{"compound": "amorphous Ga2O3 (a-Ga2O3)", "system": "Ga atom (bonded to 5 O at 1.89 to 2.02 Å) (the higher in coupling of 2 such), defect-free, melt-quenched sample 5", "method": "LAK on r2SCAN geometries", "remark": "such values missed their lab check; a learned potential made the glass", "⁷¹Ga quadrupole coupling constant (C_Q) [MHz]": 16.1}
{"compound": "amorphous GaZnO_x (Ga/Zn = 5/1)", "system": "Ga atom (bonded to 4 O; to 5 O without the defect; 3.99 Å from the defect) at an O vacancy (charge +2; the missing O was bonded to 3 Ga; nearest metals Ga at 2.0 Å, Ga at 2.2 Å, Ga at 2.2 Å, Ga at 3.1 Å and Ga at 3.6 Å)", "method": "LAK on r2SCAN geometries", "remark": "such values missed their lab check; a learned potential made the glass", "⁷¹Ga quadrupole coupling constant (C_Q) [MHz]": -26.7}
{"compound": "amorphous GaZnO_x (Ga/Zn = 2/1)", "system": "Ga atom (bonded to 4 O; 3.58 Å from the defect) at an O vacancy holding one H (charge +1; as H on metal; the missing O was bonded to 3 Ga; nearest metals Ga at 1.8 Å, Ga at 1.9 Å, Ga at 2.8 Å, Ga at 3.5 Å and Ga at 3.7 Å)", "method": "r2SCAN", "remark": "such values missed their lab check; a learned potential made the glass; includes a lasting rearrangement of the glass", "⁷¹Ga quadrupole coupling constant (C_Q) [MHz]": 15.6, "asymmetry parameter of the nuclear quadrupole interaction": 0.27}
{"compound": "amorphous InGaO_x (In/Ga = 1/2)", "system": "Ga atom (bonded to 4 O; 3.08 Å from the defect) at an O vacancy holding one H (charge -1; as H on metal; the missing O was bonded to 1 In and 2 Ga; nearest metals Ga at 1.6 Å, In at 1.7 Å, Ga at 2.1 Å, Ga at 3.2 Å and Ga at 3.8 Å)", "method": "LAK on r2SCAN geometries", "remark": "such values missed their lab check; a learned potential made the glass; metals trap two of the electrons, and in HSE06 such forms are almost never as stable as charge +1", "⁷¹Ga quadrupole coupling constant (C_Q) [MHz]": 18.6}
{"compound": "amorphous In-Ga oxide (In:Ga = 1:5)", "system": "Ga atom (neighbours O at 1.86, 1.89 and 1.93 Å; H at 1.53 Å; nearest metal Ga at 3.12 Å; 1.53 Å from the defect) at interstitial H (charge -1; as H on metal; nearest metals Ga at 1.5 Å, Ga at 2.7 Å, Ga at 2.8 Å, Ga at 2.9 Å and Ga at 3.1 Å)", "method": "HSE06 on r2SCAN geometries", "remark": "such values missed their lab check; a learned potential made the glass; usually not the lowest form at this charge", "⁷¹Ga quadrupole coupling constant (C_Q) [MHz]": -29.6, "asymmetry parameter of the nuclear quadrupole interaction": 0.33}
{"compound": "amorphous InGaZnO_x (In/Ga/Zn molar ratio 2/3/1)", "system": "Ga atom (bonded to 4 O; 3.92 Å from the defect) at interstitial H (charge -1; as H on metal; nearest metals Ga at 1.5 Å, Ga at 2.5 Å, Ga at 2.7 Å, In at 2.9 Å and In at 3.2 Å)", "method": "LAK on r2SCAN geometries", "remark": "such values missed their lab check; a learned potential made the glass; usually not the lowest form at this charge", "⁷¹Ga quadrupole coupling constant (C_Q) [MHz]": 11.3}
{"compound": "amorphous GaZnO_x (Ga/Zn = 1/1)", "system": "Ga atom (bonded to 4 O; 3.34 Å from the defect) at an O vacancy holding one H (charge +1; as H on metal; the missing O was bonded to 2 Ga and 1 Zn; nearest metals Ga at 1.8 Å, Ga at 1.9 Å, Zn at 2.6 Å, Zn at 2.9 Å and Ga at 3.3 Å)", "method": "LAK on r2SCAN geometries", "remark": "such values missed their lab check; a learned potential made the glass", "⁷¹Ga quadrupole coupling constant (C_Q) [MHz]": 30.8}
{"compound": "amorphous In-Ga-Zn oxide (In:Ga:Zn = 1:4:1)", "system": "Ga atom (bonded to 4 O; 3.54 Å from the defect) at an O vacancy holding one H (charge +1; as H on metal; the missing O was bonded to 1 In and 3 Ga; nearest metals Ga at 1.9 Å, Ga at 2.1 Å, Ga at 2.5 Å, In at 2.5 Å and Ga at 3.2 Å)", "method": "HSE06 on r2SCAN geometries", "remark": "such values missed their lab check; a learned potential made the glass", "⁷¹Ga quadrupole coupling constant (C_Q) [MHz]": 13.9}
{"compound": "amorphous InGaO_x (In/Ga = 2/1)", "system": "Ga atom (bonded to 6 O at 1.85 to 2.13 Å), defect-free, melt-quenched sample 3", "method": "r2SCAN with semicore states", "remark": "such values missed their lab check; a learned potential made the glass", "⁷¹Ga quadrupole coupling constant (C_Q) [MHz]": -13.8}
{"compound": "amorphous In-Ga oxide (In:Ga = 1:1)", "system": "Ga atom (bonded to 4 O; 3.67 Å from the defect) at interstitial H (charge -1; as a hydroxyl; nearest metals Ga at 2.6 Å, In at 2.7 Å, In at 2.9 Å, In at 2.9 Å and Ga at 2.9 Å)", "method": "LAK on r2SCAN geometries", "remark": "such values missed their lab check; a learned potential made the glass; metals trap two of the electrons, and in HSE06 such forms are almost never as stable as charge +1", "⁷¹Ga quadrupole coupling constant (C_Q) [MHz]": 13.2}